According to r2SCAN0, ordered Ga₀.₂₅In₀.₇₅N in P4̄3m has a computed smallest valence-to-conduction band gap at the same k-point of 1.927 eV.